Within HSE, the (B_Mg–Li_Mg) defect complex in magnesia (charge +1, spin 1/2, about Cs symmetry, nucleus: Li with 6 O at 1.99 to 2.26 Å and 1 B at 2.44 Å, part of the defect, 3.85 Å from the atom with the most spin) (remark: HSE06, which gave the structure, may spread the hole too far) is found to have a smallest-magnitude principal component of the ⁷Li HFC tensor of -0.54 MHz, an A(⁷Li) principal value (middle in magnitude) of -0.57 MHz and a ⁷Li A-tensor eigenvalue with the largest absolute value of 0.79 MHz.